DFT results

MACE-MPA-0 (machine-learned potential) run on ScCu3In2O6 (C2/m, No. 12) finished: lowest q = 0 optical phonon frequency ν_opt (minus sign if imaginary) = 73.18 1/cm
GFN1-xTB (tight binding) run on Si5CGe4 (Imm2, No. 44), +1.5% (001) biaxial strain finished: lowest q = 0 optical phonon frequency ν_opt (minus sign if imaginary) = -73.39 1/cm
PBE run on LiZr2NiIn (Cmmm, No. 65) finished: lowest q = 0 optical phonon frequency ν_opt (minus sign if imaginary) = 82.12 1/cm
PBE run on wurtzite beryllium telluride (P63mc, No. 186), -3.6% (0001) biaxial strain finished: lowest q = 0 optical phonon frequency ν_opt (minus sign if imaginary) = 67.49 1/cm, mean clamped-ion dielectric constant = 7.545; vs experimental value: unstrained BeTe (zinc blende, F-43m): electronic permittivity = 7 (298 K, infrared reflection)
MACE-MPA-0 (machine-learned potential) run on ordered PbHf0.5Ti0.5O3 (Pmm2, No. 25) finished: lowest q = 0 optical phonon frequency ν_opt (minus sign if imaginary) = -48.29 1/cm
PBEsol run on SnSi5 (I-4m2), on the lattice of GeSi5 finished: lowest q = 0 optical phonon frequency ν_opt (minus sign if imaginary) = 63.32 1/cm
PBEsol run on CdTiPAs (R3m, No. 160), -2% (0001) biaxial strain finished: lowest q = 0 optical phonon frequency ν_opt (minus sign if imaginary) = 45.44 1/cm
PBE run on Na2HgO2 (I4/mmm), +0.8% biaxial strain in the (001) plane finished: lowest q = 0 optical phonon frequency ν_opt (minus sign if imaginary) = 106.6 1/cm, mean clamped-ion dielectric constant = 3.579, long-wavelength refractive index n∞ averaged over polarisation directions = 1.892
RPBE run on ordered Mg0.5Hg0.5Se (R3m, No. 160) finished: lowest q = 0 optical phonon frequency ν_opt (minus sign if imaginary) = 37.70 1/cm
PBEsol run on MgCoNi2C (P4/mmm, No. 123) finished: lowest q = 0 optical phonon frequency ν_opt (minus sign if imaginary) = 135.0 1/cm
LDA run on CuAlTe2 (copper aluminum ditelluride) (P3m1, No. 156), -1% (0001) biaxial strain finished: lowest q = 0 optical phonon frequency ν_opt (minus sign if imaginary) = 35.91 1/cm
SevenNet-l3i5 (machine-learned potential) run on Ni2NCl (P42, No. 77) finished: lowest q = 0 optical phonon frequency ν_opt (minus sign if imaginary) = 59.21 1/cm
PBE+D3(BJ) run on Al4TeSe2S (P3m1) finished: lowest q = 0 optical phonon frequency ν_opt (minus sign if imaginary) = 22.81 1/cm, mean clamped-ion dielectric constant = 7.152, long-wavelength refractive index n∞ averaged over polarisation directions = 2.674
PBE run on SrCdPF (P4/nmm, No. 129) finished: lowest q = 0 optical phonon frequency ν_opt (minus sign if imaginary) = 52.22 1/cm
PBE run on ZrRu3C (Pm-3m, No. 221), at a pressure of 2 GPa finished: lowest q = 0 optical phonon frequency ν_opt (minus sign if imaginary) = 156.1 1/cm
PET-OMat-S (machine-learned potential) run on AgIn (P4/mmm, No. 123) finished: lowest q = 0 optical phonon frequency ν_opt (minus sign if imaginary) = 74.79 1/cm